Computed values

ordered Cd<sub>0.25</sub>Mg<sub>0.75</sub>S<sub>0.625</sub>Te<sub>0.375</sub> (P3m1), (0001) plane strained biaxially by -1%
functional: GGA-PBEsol
orientationally averaged effective hole mass (harmonic average): 0.320 m_0
E<sub>strain</sub>: 1.470 meV per atom
average in-plane normal stress (+ tensile, − compressive): -0.831 GPa

Fe<sub>3</sub>Co<sub>3</sub>Pd<sub>2</sub> (Fmmm)
functional: GGA-PBEsol
near-Fermi-level density of states (DOS, window half-width ≈ 0.2 eV): 0.879 states/eV per atom
spin polarization around the Fermi energy: -65.13 %
highest spin magnetic moment among all atomic sites: 2.769 Bohr magnetons

Sb<sub>2</sub>InSn (P4/mmm), (001) plane strained biaxially by -2%
functional: GGA-PBEsol
average in-plane normal stress (+ tensile, − compressive): -3.676 GPa

Na<sub>2</sub>CdGeS<sub>4</sub> (Pmn2<sub>1</sub>)
functional: r²SCAN
cell volume per atom: 25.2 Å^3/atom

AgLiCdSiSe<sub>4</sub> (I-4)
functional: HSE
CBM effective mass: 0.20 m_0

AlHf<sub>2</sub>NbO<sub>8</sub> (I-4m2)
functional: SevenNet-l3i5 (machine-learned potential)
remark: without LO-TO splitting
highest-frequency Γ mode without LO–TO splitting: 993 1/cm

ordered Na<sub>0.5</sub>Li<sub>0.5</sub>VSe<sub>1.5</sub>S<sub>0.5</sub> (C2/m), (001) plane strained biaxially by +3%
functional: HSE
longest V bond length in the first coordination shell: 2.517 Å
relative change in the (001) interplanar spacing: -1.361 %

Ir5Ni (P4/mmm)
functional: MACE-MPA-0 (machine-learned potential)
formation energy from the elements: 0.01 eV atom⁻¹

CsLuTe2 (P63/mmc)
functional: HSE
bulk modulus K: 29 GPa

B<sub>6</sub>PN<sub>3</sub>Sb<sub>2</sub> (P3m1)
functional: PET-OMat-S (machine-learned potential)
formation energy from the elements: 0.28 eV atom⁻¹

CuAgSi<sub>4</sub>Sb<sub>6</sub> (Cm)
functional: GGA-PBEsol
mass density: 5.195 g/cm^3
nearest-neighbor distance averaged over all atoms: 2.552 Å
lattice parameter a: 7.383 Å
b-axis lattice constant: 12.65 Å
unit-cell parameter c: 7.382 Å
β angle of the conventional unit cell: 109.9 degrees

FePd<sub>2</sub> (Pnma)
functional: GGA-PBEsol
near-Fermi-level density of states (DOS, window half-width ≈ 0.4 eV): 0.870 states/eV per atom
spin polarization around the Fermi energy: -57.35 %
highest spin magnetic moment among all atomic sites: 3.096 Bohr magnetons

Li3NbS2Se2 (Cc), Cc order with 67% unlike pairs
functional: HSE
remark: doubtful: a label or description may not fit the structure that was computed
configurational energy (Cmm2 ordering taken as zero): 0.927 meV per atom

Hf<sub>2</sub>ZrSnS<sub>8</sub> (P-1), ordered P-1 structure
functional: HSE06+D3(BJ)
calculated bandgap energy: 1.44 eV

ordered Ba<sub>0.5</sub>Sr<sub>0.5</sub>MgIn<sub>3</sub> (C222), (001) plane strained biaxially by -4.5%
functional: r²SCAN
cell volume per atom: 27.1 Å^3/atom

Mn2IrCo2PdAl2 (Pmmm)
functional: SevenNet-l3i5 (machine-learned potential)
configurational energy (P-4m2 ordering taken as zero): 83.37 meV per atom

disilicon dinitride oxide (Cmc2<sub>1</sub>), [100], [010] shear strain component = +2.4%
functional: HSE
calculated E<sub>g</sub> (direct): 6.606 eV
orientationally averaged effective hole mass (harmonic average): 2.111 m_0
E<sub>strain</sub>: 1.724 meV per atom
shearing stress: 1.926 GPa

NbAlCo (P6<sub>3</sub>/mmc)
functional: SevenNet-l3i5 (machine-learned potential)
elastic tensor component C<sub>11</sub>: 235.0 GPa
elastic tensor component C<sub>12</sub>: 291.5 GPa
elastic tensor component C<sub>13</sub>: 133.1 GPa
elastic tensor component C<sub>33</sub>: 294.9 GPa
elastic tensor component C<sub>44</sub>: 38.25 GPa

Al<sub>4</sub>Ni<sub>3</sub>Ag (P-4m2), +1.6% [001] uniaxial strain, lateral dimensions fixed
functional: r²SCAN
nearest-neighbor distance averaged over all atoms: 2.527 Å
shortest Ni nearest-neighbour distance: 2.508 Å
longest Ni bond length in the first coordination shell: 2.903 Å

ordered Zr<sub>0.25</sub>Hf<sub>0.75</sub>N (Cmmm)
functional: MACE-MPA-0 (machine-learned potential)
cell volume per atom: 11.8 Å^3/atom

Y<sub>5</sub>P (R-3m)
functional: r²SCAN
cell volume per atom: 31.2 Å^3/atom

Mg<sub>4</sub>La<sub>4</sub>Al<sub>3</sub>CdIn<sub>4</sub> (P-43m)
functional: PET-OMat-S (machine-learned potential)
longitudinal wave velocity of the polycrystalline aggregate: 3.649 km/s
transverse elastic wave velocity in the polycrystal: 1.768 km/s
elastic Debye temperature θ<sub>D</sub>: 200.8 K

AgCuPdSn (Pmmm)
functional: vdW-DF2
near-Fermi-level density of states (DOS, window half-width ≈ 0.2 eV): 0.364 states/eV per atom
average v<sub>F</sub>: 8.969 10⁵ m/s

CdCr2Te4 (Fd-3m)
functional: MACE-MPA-0 (machine-learned potential)
longitudinal wave velocity of the polycrystalline aggregate: 3.566 km/s
transverse elastic wave velocity in the polycrystal: 1.756 km/s
elastic Debye temperature θ<sub>D</sub>: 191.2 K